Computed values

[PBEsol] Ba2SrTi3O9 in No. 65, 10 GPa: a-axis lattice constant = 5.500 angstrom, b = 16.48 angstrom, unit cell dimension c = 3.885 angstrom, theoretical density = 6.130 g/cc, nearest-neighbor distance averaged over all atoms = 2.097 angstrom, distance from titanium to the closest atom in its first coordination shell = 1.930 angstrom
[r²SCAN+D3(BJ)] AuGaNI in R3m: a-axis lattice constant = 3.159 angstrom, unit cell dimension c = 29.33 angstrom, theoretical density = 8.010 g/cc, nearest-neighbor distance averaged over all atoms = 2.493 angstrom
[PBEsol] HfZrTiN3 in No. 156, (0001)-plane biaxial strain: +1.5%: a-axis lattice constant = 3.183 angstrom, unit cell dimension c = 7.546 angstrom, theoretical density = 9.019 g/cc, nearest-neighbor distance averaged over all atoms = 2.204 angstrom, distance from titanium to the closest atom in its first coordination shell = 2.157 angstrom, longest center-to-vertex distance in the Ti coordination polyhedron = 2.204 angstrom
[PBE] perovskite MgCNi3, 6 GPa: a-axis lattice constant = 3.779 angstrom, theoretical density = 6.536 g/cc, nearest-neighbor distance averaged over all atoms = 2.046 angstrom, distance from nickel to the closest atom in its first coordination shell = 1.889 angstrom, longest center-to-vertex distance in the Ni coordination polyhedron = 1.889 angstrom, ΔV/V = -3.165 % [observed: MgCNi3 (cubic antiperovskite, Pm-3m) at ambient pressure: a = 3.811 Å]
[PBEsol] Ge2Sb2Se2Te3 in No. 8: a-axis lattice constant = 13.10 angstrom, b = 5.849 angstrom, unit cell dimension c = 9.204 angstrom, theoretical density = 6.085 g/cc, nearest-neighbor distance averaged over all atoms = 2.776 angstrom, cell angle beta (conventional cell) = 134.0 deg
[PBEsol] In5AlN6 in No. 157: a-axis lattice constant = 5.996 angstrom, unit cell dimension c = 5.593 angstrom, theoretical density = 6.532 g/cc, nearest-neighbor distance averaged over all atoms = 2.043 angstrom
[PBE+D3(BJ)] WNbS4 in No. 187, (0001)-plane biaxial strain: +1%: a-axis lattice constant = 3.257 angstrom, unit cell dimension c = 11.97 angstrom, theoretical density = 6.119 g/cc, nearest-neighbor distance averaged over all atoms = 2.442 angstrom, distance from niobium to the closest atom in its first coordination shell = 2.455 angstrom, longest center-to-vertex distance in the Nb coordination polyhedron = 2.455 angstrom
[PBEsol] Ta6CN2 in No. 149: a-axis lattice constant = 5.295 angstrom, unit cell dimension c = 4.900 angstrom, theoretical density = 15.71 g/cc, nearest-neighbor distance averaged over all atoms = 2.149 angstrom
[r2SCAN] Y2ScIn3N6 in No. 5, +0.8% strain applied along the [001] axis: a-axis lattice constant = 5.825 angstrom, b = 9.902 angstrom, unit cell dimension c = 5.868 angstrom, theoretical density = 6.816 g/cc, nearest-neighbor distance averaged over all atoms = 2.315 angstrom, distance from nitrogen to the closest atom in its first coordination shell = 2.281 angstrom
[PBEsol] MgCd3Zn3Se7 in No. 160, (0001)-plane biaxial strain: +4.5%: a-axis lattice constant = 4.329 angstrom, unit cell dimension c = 69.26 angstrom, theoretical density = 4.922 g/cc, nearest-neighbor distance averaged over all atoms = 2.532 angstrom, distance from cadmium to the closest atom in its first coordination shell = 2.639 angstrom, longest center-to-vertex distance in the Cd coordination polyhedron = 2.650 angstrom
[PBE] CrTiCN in R3m: a-axis lattice constant = 3.004 angstrom, unit cell dimension c = 14.33 angstrom, theoretical density = 5.598 g/cc, nearest-neighbor distance averaged over all atoms = 2.072 angstrom
[PBEsol] Na3Cr3GeO8 in No. 10, -1% strain applied along the [010] axis: a-axis lattice constant = 5.025 angstrom, b = 5.834 angstrom, unit cell dimension c = 5.704 angstrom, theoretical density = 4.439 g/cc, nearest-neighbor distance averaged over all atoms = 2.025 angstrom, distance from chromium to the closest atom in its first coordination shell = 1.981 angstrom